hybrid DFT (HSE06) predicts that Re on Si's site in diamond cubic Si in Fd-3m (charge +1, spin 1, about Td symmetry) (remark: a mean over unlike nuclei or directions) has an integrated spin density summed over all Re sites of 1.72 electrons and an integrated spin density summed over all Si sites of 0.28 electrons.